gaseous BH3(thf)⁺, doublet, cation of: trihydrido(tetrahydrofuran)boron; ωB97X-D3(BJ); largest angle subtended at B by H and O: 117 deg
gaseous BH3(OMe2)⁺, doublet, cation of: (dimethyl ether)trihydridoboron; ωB97X-D3(BJ); largest angle subtended at B by H and O: 117 deg